Crystal; Space group; Case; Method; Remark; Result
H in-diffusion at Sc-terminated ScSi(010); -; axes c < a < b, the most weakly bound atom of an adsorbed layer of 10.3 H atoms/nm² (6 per cell), with the others left on the surface, from its most stable site up to 2.15 Å deep to that 2.15 to 4.3 Å deep; RPBE on rescaled rev-vdW-DF2 geometries; "not checked against measurements; not the effective barrier, as the route passes a lower minimum that would trap the atom"; saddle-point energy relative to the initial site, ZPE not included 0.15 eV
monoclinic zirconium oxide; P2₁/c; Ca_Zr-Vac_O complex, defect charge 0, O site with CN = 3, host d(O–Zr) = 2.05–2.16 Å; r²SCAN; such values missed their lab check, which had only other elements; "defect-induced change in the 3d binding energy of one zirconium atom 2.8 Å from the center of the defect (initial-state model, relative to the perfect crystal) -0.10 eV; defect-induced change in the 3d binding energy of one zirconium atom 3.2 Å from the center of the defect (initial-state model, relative to the perfect crystal) 0.18 eV; defect-induced change in the 3d binding energy of one zirconium atom 3.8 Å from the center of the defect (initial-state model, relative to the perfect crystal) -0.15 eV; defect-induced change in the 3d binding energy of one zirconium atom 5.2 Å from the center of the defect (initial-state model, relative to the perfect crystal) 0.30 eV"
shorted metal-ferroelectric-metal structure of Pca2_1 Hf₀.₅Zr₀.₅O₂(001) with Ti-terminated TiN(111) as top and bottom electrodes; -; 8 cation planes thick, ordered alloy, rock-salt TiN strained to fit the film, abrupt single-domain model, polarization counted from cubic fluorite, polarized from bottom to top, with one added H atom between cation planes 1 and 2 from the bottom, one per 79 Å², neutral cell; LDA on r2SCAN+rVV10 geometries; "not checked against measurements; the defect may be spread over several sites; the film became distorted at an interface"; uncorrected formation energy of the extra H referenced to H₂ at 0 K -0.01 eV
α-cristobalite SiO₂(101) slab terminated by 4.9 single Si–OH groups per nm² of surface; -; "etch step (*O)SiF3 + HCl(g) + NH3(g) → *OH + NH3(g) + SiClF3(g) (HCl breaking the last Si-O back bond, with NH3 as the proton's relay; once the site has reacted with 2 HF), in-plane cell area of 1.63 nm²"; HSE06-D3(BJ)//r2SCAN+rVV10 with a ωB97M-V cluster correction; "r2SCAN+rVV10 missed its lab check on barriers; a higher saddle may lie on the way; the saddle covers only a later part of the step"; barrier height relative to the separated reactants -0.31 eV
ZrSi2; Cmcm; Au on Zr's site; r²SCAN; not checked against measurements; defect formation energy of dissolved Au, chemical potentials fixed by bulk Au and bulk Zr 4.07 eV
HfO₂ (polar orthorhombic Pca2₁) doped with Nd on 6.25% of the cation sublattice and charge-balanced by vacancies on 1.56% of O sites; -; (111) film, +2% biaxial strain, one Hf₃₀Nd₂O₆₃ SQS, lowest-barrier unconstrained switching path found, 32 f.u.; HSE06 on r2SCAN+rVV10 geometries; not checked against measurements; activation barrier for ferroelectric switching 43.6 meV per formula unit
diamond cubic Si; Fd-3m; Al on Si's site next to interstitial O, net spin 0 μB at charge +1 and 1 μB at charge 0; HSE06; one charge is never the lowest (negative U); "ΔQ (+1/0) 6.39 amu^½ Å; ΔR_max between charge states +1 and 0 0.63 Å"
In-Ga-O in the amorphous phase (In:Ga at. ratio 2:1); -; "O atom (neighbours Ga at 1.87 Å (which has 4 O), Ga at 1.88 Å (4 O), In at 2.15 Å (5 O); 1.97 Å from the defect) at an O vacancy (charge 0; the missing O was bonded to 3 In and 1 Ga; nearest metals In at 1.7 Å, In at 2.0 Å, Ga at 2.2 Å, In at 2.7 Å and Ga at 3.3 Å)"; LAK with a full core hole on r2SCAN geometries; "such values missed their lab check; a learned potential made the glass; includes a lasting rearrangement of the glass"; "O K-edge onset energy relative to that of the same atom in the defect-free cell 0.43 eV; shift in the center of gravity of the O K-edge absorption relative to the same atom without the defect 0.05 eV"
sinoite (disilicon dinitride oxide); -; O_N, spin magnetic moments of 0 and 1 μB in charge states +1 and 0, respectively; r²SCAN; "one charge is never the lowest (negative U); one vibration describes it poorly; from an extrapolated curve; such values missed their lab check"; Huang–Rhys factor for lattice relaxation after the charge-state change +1 → 0, evaluated in charge state 0 66
Si-C bond rupture in the SiF₃-CH₂NH₂ model cluster by HF₂⁻(aq), representing a pristine or plasma-processed low-k film; -; extra explicit waters: 3, etchant: 1 M, mechanism: associative; LC-ωPBE-D3(BJ)/SMD//B3LYP-D4; this method missed its lab check; "activation free energy at 25 °C (largest rise from the reactants or any earlier minimum) 130.1 kJ/mol; log₁₀(k_TST/s⁻¹) per bond (25 °C, [etchant] = 1 M) -10.0"
gas-phase ion-pair formation e⁻ + ScCl3(SMe2) → ScCl3⁻ + Me2S⁺ + e⁻; -; -; CCSD(T)//ωB97X-D3(BJ); not checked against measurements; thermochemical threshold at 0 K 8.32 eV
near-interfacial V_O in an amorphous La₂O₃/SiO₂ bilayer, both layers amorphous; -; site in the amorphous SiO₂ film, 1.6 Å off interface 1, CN = 2 (Si); HSE06; one site in one model; "net spin magnetic moment in charge state 0 0.00 Bohr magnetons; smallest Si-Si interatomic distance across the vacant site (charge state 0) 2.44 Å"
tantalum mononitride; P6̄m2; cleavage along a (101̄0) plane doped with Si at Ta sites, WC-type structure, 2.95 Si per nm² or 1 per 4 primitive cells of the plane, neutral cell, cut between atomic planes 1.70 Å apart, with N outermost on one side and Ta on the other, with Si on the relaxed surface after cleaving; r²SCAN; "r2SCAN probably overstates the clean faces' magnetism; the clean faces are a reconstruction, which may need heat to form"; electron work function (of the face with Si, on the side cut with Ta outermost) 3.88 eV
atomic Cl adsorbed on Al/Ni-terminated NiAl(110) precovered with 12.8 Al per nm²; -; A = 0.94 nm²; rev-vdW-DF2; the surface itself rearranges; "net adsorbate charge (Bader partitioning of the electron density) -0.82 e; work function change upon adsorption, ΔΦ 0.78 eV; highest harmonic wavenumber of the adsorbate 317 cm⁻¹"
the transition state of the gas-phase oxidative addition Ir(hfac)(CO)2 + HCl → IrH(hfac)Cl(CO)2; -; "singlet path; hfac: hexafluoroacetylacetonate"; ωB97X-D3(BJ); -; "magnitude of the imaginary vibrational frequency 741 cm⁻¹; Hirshfeld partial charge summed over the first reactant's atoms 0.13 e"
hydroxylated wurtzite ZnO(0001), with 5.6 bridging OH per nm²; -; "surface Zn atom (bonded to 3 O, and to O of the adsorbate; 1.3 Å below the adsorbate-free surface's top heavy atom) beside adsorbed atomic O, coverage 0.92 per nm²"; HSE06 ΔSCF on r2SCAN+rVV10 geometries; "the slab has an unscreened polarization field; the slab's own field lowers the top's lines by roughly 0.2 eV against the substrate's; a bond of the surface opens"; Zn 2p3/2 core-level shift with respect to the substrate line 0.50 eV
H diffusion along the coincidence interface of Mo(110) with two sheets of graphene; -; 16 surface cells on 22 of graphene, rotated 6.2°, with graphene strained by -0.1% and -2.6%; r2SCAN+rVV10; "the same calculation in r2SCAN missed its lab check; an idealized interface"; "activation energy for migration of interstitial H along [1̄11] 0.85 eV; activation energy for migration of interstitial H along [11̄2] 0.85 eV"
single Al adatom on the Rh(110) surface; -; -; RPBE; the same calculation in r2SCAN+rVV10 missed its lab check on metal adatoms; adatom adsorption energy, E_ads = E(slab+atom) − E(slab) − E(atom) -4.704 eV
aqueous-phase hydrolysis of the Si-O linkage by H₃O⁺ in the Si(OH)₂F-OSi(OH)₃ cluster representing SiO₂; -; extra explicit waters: 2, etchant: 1 M, mechanism: associative; ωB97M-V/SMD//B3LYP-D4; "this method missed its lab check; probably too high, as the hydronium must stay beside the bond"; "ΔE_el(separated reactants → reactant complex) -50.3 kJ/mol; electronic energy of the first saddle point (Si–O bond formation) measured from the separated reactants -17.4 kJ/mol; first-intermediate (adduct) electronic energy relative to the free reactants -25.5 kJ/mol; electronic energy change from the isolated reactants to transition state 2 (hydrogen transfer) 15.7 kJ/mol; INT2 (adduct) electronic energy relative to infinitely separated reactants 12.4 kJ/mol; TS3 electronic energy referenced to the free reactants (Si-O bond-breaking and H-transfer step) 19.4 kJ/mol"
interstitial H in amorphous In-Al-Zn oxide (In:Al:Zn = 3:1:2); -; 154-atom sample no. 4, Fermi level at the conduction band minimum, against ½H2; HSE06 (relaxed in HSE06); "a learned potential made the glass; not checked against measurements"; "formation energy at the most stable site in charge state +1 -1.17 eV; lowest formation energy over sites at charge -1, considering only hydride configurations at -1 0.81 eV"
amorphous In-Ga-Zn oxide (In:Ga:Zn = 3:1:2); -; "O atom (bonded to 1 In, 1 Ga and 2 Zn; 2.91 Å from the defect) at an O vacancy (charge +2; the missing O was bonded to 2 In, 1 Ga and 1 Zn; nearest metals In at 2.0 Å, Ga at 2.1 Å, In at 2.6 Å, Zn at 2.8 Å and Zn at 3.2 Å)"; r²SCAN; "such values missed their lab check; a learned potential made the glass; includes a lasting rearrangement of the glass"; "oxygen-17 quadrupolar coupling C_Q 3.58 MHz; asymmetry parameter η of the electric field gradient tensor 0.42"
wet-etch reaction in which aqueous F⁻ breaks the Si-Si bond of silicon modeled as a Si(OH)₃-SiH₂OH cluster; -; extra explicit waters: 3, etchant: 1 M, mechanism: associative; ωB97M-V/SMD//B3LYP-D4; this method missed its lab check; electronic energy of TS3 (H transfer) relative to the separated reactants -41.5 kJ/mol
wurtzite ZnO with Cd on 8.33% of the cation sites; -; (0001) film at +1% biaxial strain, one quasi-random Zn44Cd4O48 cell, lowest unconstrained path found for polarization reversal in 48 formula units; r2SCAN+rVV10; -; "transition-state cell volume normalised by the number of cation sites 24.51 Å3; c/a (TS) 1.590; calculated electronic band gap (at the transition state) 1.04 eV"
gallium(III) nitride; -; Li_Ga-Liᵢ complex, minimum-energy configuration at every charge state; HSE06; not checked against measurements; "algebraically smallest eigenvalue of P_ij, the elastic dipole tensor, in the 0 charge state (positive if the crystal expands) 4.2 eV; middle principal value of the elastic dipole tensor P_ij at q = 0 (positive = expands the crystal) 7.3 eV; largest principal value of the elastic dipole tensor in charge state 0 (positive for lattice expansion) 10.0 eV"